Computed values

Crystal & System & Theory & Remark & IR band intensity per simulation cell (electric field along the surface normal) [km/mol] \\
\hline
Si(100)-2×1 saturated with one NH$_{2}$ and one H per dimer (NH$_{2}$ groups aligned on one side of the row) & band of the Mo-N stretch of NH bonded to Mo and Si (mixed with the Si-N stretch of NH bonded to Mo and Si; one mode per cell) at the reacting site after the step N-H* + MoO2Cl2 → N-MoO2Cl* + HCl, cell area 1.2 nm² & DFT (PBEsol) & not checked against measurements; the product may have lower forms & 74 \\